Simulation summary

* Pb<sub>2</sub>SrS<sub>3</sub> [Immm, No. 71], in the Ba<sub>2</sub>SrS<sub>3</sub> lattice: r2SCAN+rVV10 calculated smallest direct gap 2.005 eV
* wulfenite (lead(II) molybdate) [I4<sub>1</sub>/a, No. 88], P = 6 GPa: B3LYP calculated smallest direct gap 4.181 eV
* R-13 [Cmc2<sub>1</sub>, No. 36], P = 4 GPa: LDA calculated smallest direct gap 6.706 eV
* NaCa<sub>2</sub>AsO [P4/mmm, No. 123], in the NaCa<sub>2</sub>SbO lattice: DD-RSH-CAM calculated smallest direct gap 1.905 eV